{"formula": "RbNaLi2Se2", "sg": "P4mm, tetragonal", "xc": "PBEsol", "theoretical smallest valence-to-conduction band gap at the same k-point [eV]": 1.980}
{"formula": "NiAs-type scandium monotelluride", "xc": "LDA", "remark": "without LO-TO splitting", "highest optical phonon frequency at Γ [1/cm]": 238}
{"formula": "InAl2N3", "sg": "P3m1", "xc": "DD-RSH-CAM", "theoretical VBM–CBM gap [eV]": 2.67}
{"formula": "CIN", "sg": "R3m, rhombohedral", "case": "at 4 GPa", "xc": "rVV10", "lowest zone-center optical phonon frequency (negative if imaginary) [1/cm]": 174.8}